DFT results

The reaction O-[C4H12NSi]* + Ti(NMe2)4 → O-Ti(NMe2)3* + [C4H12NSi]NMe2 (Ti(NMe2)4 = tetrakis(dimethylamido)titanium) at a full inhibitor layer of bis(dimethylamino)dimethylsilane (bound by SiMe2(NMe2)2 + H* → SiC4H12N* + C2H7N; 2.1 per nm²), less one molecule per cell, on amorphous SiO2 with 4.1×10¹⁴ OH/cm² (supercell area of 1.45 nm²) was studied in r2SCAN+rVV10 (remark: an unconfirmed saddle; one patch of a glass that a learned potential made; the reference layer relaxed to a lower form; the slab has a lower form), where its reacting Si-N distance at the transition state equals 2.22 Å, its reacting Ti-O distance at the transition state equals 2.89 Å, its reacting Si-O distance at the transition state equals 1.71 Å and its reacting Ti-N distance at the transition state equals 2.10 Å.
The reaction O-[C3H9Si]* + Ti(NMe2)4 → O-Ti(NMe2)3* + [C3H9Si]NMe2 (Ti(NMe2)4 = tetrakis(dimethylamido)titanium) at a full inhibitor layer of (dimethylamino)trimethylsilane (bound by SiMe3(NMe2) + H* → SiC3H9* + C2H7N; 3.4 per nm²), less one molecule per cell, on amorphous TiO2 with 4.1×10¹⁴ OH/cm² (supercell area of 1.46 nm²) was studied in r2SCAN+rVV10 (remark: one patch of a glass that a learned potential made), where its reacting Si-N distance at the transition state equals 2.06 Å, its reacting Ti-O distance at the transition state equals 2.15 Å, its reacting Si-O distance at the transition state equals 1.90 Å and its reacting Ti-N distance at the transition state equals 2.17 Å.